Y2Mg2Cu (space group Ibam) was studied in r²SCAN, where its bulk modulus equals 48 GPa.
YRhP (space group P213, no. 198) was studied in r²SCAN, where its states at the Fermi level per eV per atom of its element (Y 4d) equals 0.24, its states at the Fermi level per eV per atom of its element (Rh 4d) equals 0.18 and its states at the Fermi level per eV per atom of its element (P 3p) equals 0.099.
TaNbMo3 (space group C2/m, no. 12) was studied in r²SCAN, where its unscreened plasma energy of free electrons equals 6.66 eV, its least unscreened plasma energy over polarisations equals 6.18 eV, its lowest plasmon equals 10.99 eV, its plasmonic quality −ε1/ε2 at 633 nm equals 0.14, its sunlight absorbed by an opaque piece equals 32 % and its daylight through a 10 nm film equals 15 %.
MgRhBi2 (space group P-3m1, no. 164) was studied in r²SCAN, where its interband ε2 (3 eV) equals 10 and its interband ε2 (5 eV) equals 7.3.